{"formula": "As dangling bond (backed by one As, one Ga and one In) with added NH2 near the interface of Al2O3 on As-terminated In0.5Ga0.5As(001)", "case": "1.3 Å into the In0.5Ga0.5As from interface 2, the lower As-terminated (001) face of In0.5Ga0.5As against Al2O3", "xc": "HISS", "remark": "one site in one model; a lower structure may be missing; the passivant also bonds to other atoms; the defect moves or rebonds away from this site; its depth differs with its charge; the same calculation in HSE06 missed its lab check", "defect transition level (0/-2) above EV of In0.5Ga0.5As [eV]": 0.84}
{"formula": "In-vacancy defect near the interface of pseudomorphically strained In0.5Ga0.5As on InP(001)", "case": "0.8 Å into the InP from interface 1, at a site bonded to 2 As + 2 P", "xc": "r²SCAN", "remark": "one site in one model; a metastable level in HSE06; a broken-symmetry spin state; the same calculation in HSE06 missed its lab check", "defect transition level (-1/-2) above EV of In0.5Ga0.5As [eV]": 0.02}
{"formula": "As-vacancy defect near the interface of pseudomorphically strained In0.5Al0.5As on In0.5Ga0.5As(001)", "case": "8.1 Å into the In0.5Al0.5As from interface 2, at a site bonded to 2 Al + 2 In", "xc": "HSE06", "remark": "one site in one model; one charge is only metastable; this method missed its lab check", "defect transition level (+1/0) above EV of In0.5Ga0.5As [eV]": 0.84, "EC − Et (+1/0, In0.5Ga0.5As) [eV]": -0.32, "defect transition level (+1/0) above EV of In0.5Al0.5As [eV]": 1.06, "EC − Et (+1/0, In0.5Al0.5As) [eV]": 0.27, "defect transition level (+1/-1) above EV of In0.5Ga0.5As [eV]": 0.75, "EC − Et (+1/-1, In0.5Ga0.5As) [eV]": -0.23}